First-principles data

- KBi2 in Fd-3m: r²SCAN (remark: doubtful: the k-mesh, or the interpolation on it, may be too coarse) N(E) within ~0.4 eV of E_F 0.267 states/eV per atom